Calculations on In4As3P in P-43m, #215 with r²SCAN+rVV10 yield a pressure coefficient of the band gap dE_g/dP of 88.2 meV/GPa, a computed band-gap deformation potential dE_g/d ln V of -5.53 eV, a computed rate of change of the minimum vertical gap with the natural logarithm of volume of -5.53 eV and a bulk modulus of 62.7 GPa.